Computed values

We ran PET-MAD-S 1.6 (machine-learned potential) on PdAg (Fddd) and found that its V/N is 16.0 Å3/atom.
When Pb2Si (Imma) is calculated with r2SCAN, the V/N is 32.7 Å3/atom.
When WPd3In2 (P4/mmm) is calculated with AM05, the V/N is 16.2 Å3/atom.
We ran r2SCAN on Ag2HgGeTe4 (I-4) (+0.75% biaxial strain in the (001) plane) and found that its V/N is 32.5 Å3/atom.
When L12 YAl3 is calculated with vdW-DF-cx, the V/N is 19.0 Å3/atom.
When Sn5S4Te (R-3m) is calculated with r2SCAN, the V/N is 25.9 Å3/atom.
We ran r2SCAN on Ca3W2N6 (I4/mmm) (-1.2% (001) biaxial strain) and found that its V/N is 13.3 Å3/atom.
We ran PBEsol on Al3As2Sb (I-4m2) (-1.5% (001) biaxial strain) and found that its V/N is 24.5 Å3/atom.